Calculated properties

r2SCAN+rVV10 predicts that K₂CrPu₂Se₆ in C2/m, #12 has a Cr–Se nearest-neighbor distance of 2.60 angstrom, a Pu–Se nearest-neighbor distance of 2.84 angstrom and a K–Se nearest-neighbor distance of 3.25 angstrom.
r2SCAN+rVV10 predicts that CsK₂SbI₆ in R3, #146 has an average partial charge on cesium by Bader partitioning of 0.83 e, an average partial charge on potassium by Bader partitioning of 0.83 e, an average partial charge on antimony by Bader partitioning of 1.10 e and an average partial charge on iodine by Bader partitioning of -0.60 e.
r2SCAN gives NiSnSe in Pca2₁, #29 a main component Vzz of the EFG tensor at Se of 2.35 ×10²¹ V/m² and a selenium electric field gradient (EFG) asymmetry parameter of 0.29.
r2SCAN+rVV10 predicts that Bi₁₆Te₃ in R3̄m, #166 has a stiffness matrix element C11 of 76.6 GPa, a stiffness matrix element C12 of 26.0 GPa, a stiffness matrix element C13 of 25.4 GPa, a stiffness matrix element C33 of 37.3 GPa, a stiffness matrix element C44 of 22.2 GPa and a stiffness matrix element C14 of 12.8 GPa.
r2SCAN gives BiCuS in P1, #1 a bulk modulus K of 37 GPa.
r2SCAN predicts that Na₄NpO₄(OH)₃·2H₂O in P1̄, #2 has a ⟨V_Bader⟩(Na) of 8.6 Å³, a ⟨V_Bader⟩(Np) of 13.7 Å³, a ⟨V_Bader⟩(O) of 18.4 Å³ and a ⟨V_Bader⟩(H) of 2.0 Å³.
r2SCAN + spin-orbit coupling predicts that TlBeGaCl4 in P21/m has a valence-band spin-splitting energy of 0.00 meV, a valence-band spin-splitting coefficient α of 0.00 eV Å, a spin-splitting energy ΔE (CB) of 0.00 meV and a conduction-band spin-splitting coefficient α of 0.00 eV Å.
r2SCAN+rVV10 gives C14H18I2N2P2 in P21 an occupation n_2p per C atom of 2.9, an occupied C 2p band center relative to the valence band maximum of -5.47 eV, an occupation n_1s per H atom of 0.7, an occupied H 1s band center relative to the valence band maximum of -5.90 eV, an occupation n_3p per P atom of 2.5 and an occupied P 3p band center relative to the valence band maximum of -4.46 eV.
r2SCAN gives Sr₆Ca₇ in R3̄m, #166 a modulus of hydrostatic compression of 14.8 GPa.
r2SCAN+rVV10 gives C₂H₇N₃O₃ in Pna2₁, #33 a rate of change of the band gap with pressure of -66.2 meV/GPa, a theoretical dE_g/d ln V of 1.43 eV, a theoretical V(∂Eg^dir/∂V) of 0.56 eV and a modulus of hydrostatic compression of 21.7 GPa.
r2SCAN predicts that CrFe3B2 in Fmm2 has a nearest-neighbour B–B distance of 2.11 angstrom, a Fe–B nearest-neighbor distance of 2.16 angstrom and a Cr–B nearest-neighbor distance of 2.17 angstrom.
r2SCAN+rVV10 gives Fr₂KH₃ in Immm, #71 a K–H nearest-neighbor distance of 2.85 angstrom and a Fr–H nearest-neighbor distance of 3.09 angstrom.
r2SCAN+rVV10 predicts that Cs₃CePa₃Se₈ in R3̄m, #166 has a magnetic moment of 0.40 μ_B/atom.
r2SCAN+rVV10 shifted to the HSE06 gap gives C15H12Cl2N2O3 in Cc a refractive index extrapolated to infinite wavelength of 1.88, a high-frequency relative permittivity of 3.53, a refractive index at a wavelength of 589 nm of 1.98, a long-wavelength refractive-index anisotropy of 0.529, a refractive-index anisotropy at 589 nm of 0.668 and an Abbe number Vd of 9.5.
r2SCAN predicts that SmNi2As2 in I4/mmm has a Sm-5d N(EF) per eV per Sm atom of 0.36, a Ni-3d N(EF) per eV per Ni atom of 0.41, an As-4s N(EF) per eV per As atom of 0.024 and an As-4p N(EF) per eV per As atom of 0.20.
r2SCAN+U predicts that La2CoFeO6 in Fm-3m has an atomic volume of 11.4 Å³/atom.
r2SCAN+rVV10 gives Sn(OH)Cl₃·3H₂O in P2₁/c, #14 a ⟨V_Bader⟩(Sn) of 11.3 Å³, a ⟨V_Bader⟩(O) of 16.8 Å³, a ⟨V_Bader⟩(H) of 1.9 Å³ and a ⟨V_Bader⟩(Cl) of 30.9 Å³.
r2SCAN gives ZrIr₂Si₂ in P4/nmm, #129 an average partial charge on zirconium by Bader partitioning of 1.80 e, an average partial charge on iridium by Bader partitioning of -2.35 e and an average partial charge on silicon by Bader partitioning of 1.45 e.
HSE06 gives FeGe₃ in P1̄, #2 a theoretical electronic band gap of 0.00 eV.
r2SCAN predicts that La₈RhIrPt₂ in P2/m, #10 has an average partial charge on lanthanum by Bader partitioning of 1.14 e, an average partial charge on rhodium by Bader partitioning of -2.19 e, an average partial charge on iridium by Bader partitioning of -2.42 e and an average partial charge on platinum by Bader partitioning of -2.26 e.
r2SCAN gives BaNiIrCu in R3m, #160 an atomic volume of 21.0 Å³/atom.
r2SCAN gives Pd₁₃S₂ in P1̄, #2 a bulk modulus K of 148 GPa.
r2SCAN predicts that Y2HfP3 in I4/mmm has an enthalpy of formation of -1.67 eV atom⁻¹.
r2SCAN gives Ba₂ScCmO₆ in Fm3̄m, #225 a DOS(EF) of 0.25 per eV per atom.